Simulation summary

Cs2Pd(IO3)6(10-11) surface (R-3, No. 148) by DFT (r2SCAN) → H2O adsorption energy with the functional used in this calculation -0.79 eV